Simulation summary

Al1 Ga2 N4 Sc1 (space group Ama2) / HSE06 / median optical excitation energy 8.317 eV
Ir4 Ti4 Zr5 (space group I4/m), (110) face, film 22.4 angstroms in thickness / PBEsol / average DOS within approximately ±0.2 eV of the Fermi level 1.056 states/eV per atom
SrCaAg2 (space group P4/mmm), (110) surface, 8.0 Å film / HSE06 / calculated band gap 0.00 eV
Al5 As1 Ga3 P7 (space group R3m), point defect V$_{\mathrm{P}}$ (q = 0) (site 3 of 7), 48-site supercell, all Δμ = 0 relative to the elemental phases / r2SCAN / ΔE$_{f}$ 4.03 eV
Ag1 Rh2 Si1 (space group P4/mmm) / LDA (VWN) / average DOS within approximately ±0.2 eV of the Fermi level 0.475 states/eV per atom / average Fermi velocity 5.201 10⁵ m/s
Pd4 Te1 (space group P-42$_{1}$c), (110) face, film 15.2 angstroms in thickness / r2SCAN / average DOS within approximately ±0.2 eV of the Fermi level 0.728 states/eV per atom
N8 Ti3 Zr5 (space group P4/mmm), point defect W$_{\mathrm{Zr}}$ (site 1 of 3), x_W = 20% / r2SCAN / length of lattice vector a 3.140 Å / c-axis length 17.73 Å / average distance from the dopant site to its 6 nearest neighbors 2.220 Å / per-atom volume change ΔV/V$_{0}$ -2.500 %
Cs2 Hg2 Sn1 Te4 (space group C2/m) / sX-LDA / calculated direct band gap 1.167 eV